RPBE//r²SCAN+rVV10 run on Cu(111) slab, initially bare, with Br surface coverage of 4.6 atoms per square nanometre, reaction HBr(g) → Br(surface) + 1/2 H2(g), cell area 0.66 nm² (remark: r2SCAN+rVV10 missed its lab check) finished: mean reaction energy (from zero up to this coverage) = -0.87 eV
RPBE//r²SCAN+rVV10 run on initially bare TiN(100), after replacing 2.8 N per nm² by O, reaction N(surface) + H2O(g) + 1/2 H2(g) → O(surface) + NH3(g), 0.71 nm² cell (remark: not checked against measurements) finished: mean reaction energy (from zero up to this coverage) = -0.47 eV, mean reaction energy (from 1.4 per nm² up to this coverage) = -0.40 eV
HSE06//r²SCAN+rVV10 run on initially clean amorphous InGaZnO4 with 5.2 adsorbed H atoms per nm², reaction 1/2 H2(g) → H(surface), cell area 1.16 nm² (remark: not checked against measurements; a rebuilt layer, which a real surface needn't reach; one patch of a glass that a learned potential made) finished: mean reaction energy (from zero up to this coverage) = -0.58 eV, mean reaction energy (from 3.4 per nm² up to this coverage) = -0.08 eV
RPA@PBEsol//r²SCAN+rVV10 run on initially clean amorphous Al2O3 with 2.7 O atoms per nm² each replaced by 2 F, reaction O(surface) + 2 HF(g) → 2 F(surface) + H2O(g), cell area 1.11 nm² (remark: not checked against measurements; a rebuilt layer, which a real surface needn't reach; one patch of a glass that a learned potential made; the slab may be too thin) finished: mean reaction energy (from zero up to this coverage) = -2.35 eV
RPBE//r²SCAN+rVV10 run on initially clean monoclinic ZrO2(-111) with 10.5 O atoms per nm² replaced by S, reaction O(surface) + 1/2 S2(g) → S(surface) + 1/2 O2(g), cell area 1.33 nm² (remark: not checked against measurements; a rebuilt layer, which a real surface needn't reach) finished: mean reaction energy (from zero up to this coverage) = 2.13 eV
RPA@PBEsol//r²SCAN+rVV10 run on initially bare Si(100), with buckled dimers (p(2×2)), after adsorbing 5.1 HF per nm², reaction HF(g) → HF(surface, split or whole), 1.18 nm² cell (remark: r2SCAN+rVV10 missed its lab check on metals; a rebuilt layer, which a real surface needn't reach) finished: mean reaction energy (from zero up to this coverage) = -2.51 eV
r²SCAN+rVV10 run on hydroxylated hexagonal La2O3(0001) (rearranged, surface OH) with 6.7 HCl/nm² adsorbed, reaction HCl(g) → HCl(surface, split or whole), cell area 1.20 nm² (remark: not checked against measurements; a rebuilt layer, which a real surface needn't reach) finished: mean reaction energy (from zero up to this coverage) = -1.99 eV, mean reaction energy (from 5.0 per nm² up to this coverage) = -2.03 eV
RPBE//r²SCAN+rVV10 run on (111)-oriented bixbyite-phase In2O3 with HCl adsorbed on its previously bare surface at an areal density of 1.7 nm⁻², reaction HCl(g) → HCl(surface, split or whole), cell area 1.78 nm² (remark: not checked against measurements) finished: mean reaction energy (from zero up to this coverage) = -1.79 eV, mean reaction energy (from 0.6 per nm² up to this coverage) = -1.75 eV
RPBE//r²SCAN+rVV10 run on Ir(111) slab, initially bare, with F surface coverage of 1.3 atoms per square nanometre, reaction 1/2 F2(g) → F(surface), cell area 0.76 nm² (remark: r2SCAN+rVV10 missed its lab check) finished: mean reaction energy (from zero up to this coverage) = -2.19 eV
RPBE//r²SCAN+rVV10 run on initially unpassivated RuAl(110) with oxygen adsorbed to an areal density of 12.0 atoms/nm², reaction O(g) → O(surface), cell area 1.00 nm² (remark: r2SCAN+rVV10 missed its lab check; a rebuilt layer, which a real surface needn't reach; r2SCAN+rVV10's magnetism here may be an artefact; this coverage is unstable against its neighbours, or a lower structure was missed) finished: mean reaction energy (from zero up to this coverage) = -5.89 eV
r²SCAN+rVV10 run on Al(111) slab, initially bare, with F surface coverage of 7.3 atoms per square nanometre, reaction F(g) → F(surface), cell area 0.83 nm² (remark: this method missed its lab check; a rebuilt layer, which a real surface needn't reach) finished: mean reaction energy (from zero up to this coverage) = -5.44 eV
r²SCAN+rVV10 run on Ru(10-10) slab, initially bare, with O surface coverage of 26.2 atoms per square nanometre, reaction 1/2 O2(g) → O(surface), cell area 0.92 nm² (remark: this method missed its lab check; a rebuilt layer, which a real surface needn't reach; r2SCAN+rVV10's magnetism here may be an artefact) finished: mean reaction energy (from zero up to this coverage) = -1.88 eV, mean reaction energy (from 17.4 per nm² up to this coverage) = -1.35 eV
rev-vdW-DF2//r²SCAN+rVV10 run on Si0.5Ge0.5(100), with OH on each dimer's Si and H on its Ge, on alternate sides of the row, after replacing 2.4 OH per nm² by Cl, reaction OH(surface) + 1/2 Cl2(g) → Cl(surface) + 1/2 O2(g) + 1/2 H2(g), 1.23 nm² cell (remark: r2SCAN+rVV10 missed its lab check on metals; one random arrangement of the alloy) finished: mean reaction energy (from zero up to this coverage) = 1.32 eV
rev-vdW-DF2//r²SCAN+rVV10 run on initially bare Ni(111), after adsorbing 4.8 S per nm², reaction H2S(g) → S(surface) + H2(g), 0.62 nm² cell (remark: r2SCAN+rVV10 missed its lab check; its electronic state is in doubt) finished: mean reaction energy (from zero up to this coverage) = -2.03 eV
rev-vdW-DF2//r²SCAN+rVV10 run on previously adsorbate-free (10-10) face of AlN loaded with 2.2 HCl per square nanometer, reaction HCl(g) → HCl(surface, split or whole), cell area 0.93 nm² (remark: not checked against measurements) finished: mean reaction energy (from zero up to this coverage) = -3.44 eV, mean reaction energy (from 1.1 per nm² up to this coverage) = -3.66 eV
RPBE//r²SCAN+rVV10 run on m-HfO2(001) with 7.6 bridging OH nm⁻², after F substitution of 3.8 OH nm⁻², reaction OH(surface) + 1/2 F2(g) → F(surface) + 1/2 O2(g) + 1/2 H2(g), cell area 1.05 nm² (remark: not checked against measurements) finished: mean reaction energy (from zero up to this coverage) = -0.89 eV